Computed values

Within GGA-PBEsol, Ti3CoIr2Al6 [Cmmm, orthorhombic] (remark: doubtful: it relaxed to a cell whose proportions differ from the given one's by over 8%) is found to have a vL (polycrystal) of 6.129 km s⁻¹, a transverse wave speed cT in a polycrystalline solid of 3.482 km s⁻¹ and a θD from the mean sound velocity of 474.4 K.
CdHg6Te7 [R3m, rhombohedral] was studied in PBEsol0, where its calculated VBM–CBM gap equals 0.52 eV.
Within r²SCAN, TiV2Ga3 [Cmmm, orthorhombic] (+2.4% uniaxial deformation along [010]) (remark: without LO-TO splitting) is found to have a maximum zone-center phonon frequency (no LO-TO splitting) of 320 cm-1.
Within GGA-PBEsol, SrZrPd2 [P4/mmm, tetragonal] ((001) in-plane biaxial strain of -1.5%, no out-of-plane cell relaxation) (remark: without LO-TO splitting) is found to have a maximum zone-center phonon frequency (no LO-TO splitting) of 186 cm-1.